Q: What does PET-MAD-S 1.6+D3(BJ) (machine-learned potential) give for CdAs2O6 (cadmium metaarsenate) (P-31m) (-0.75% biaxial strain in the (0001) plane)?
A: The energy relative to the unstrained cell is 1.696 meV/atom and the mean in-plane stress, positive in tension is -3.347 GPa.